DFT results

the gas-phase silylation reaction CrO2Cl2 + SiHCl3 → CrO2(SiCl3)Cl + HCl was studied in ωB97X-D3(BJ) (remark: a species has a lower, rearranged form), where its interatomic distance R(Cr-Si) of the newly created bond in the first product equals 2.37 Å, its Mayer bond order of the first product's new chromium–silicon bond equals 0.80 and its q_Cr (Hirshfeld, product 1) equals 0.58 e.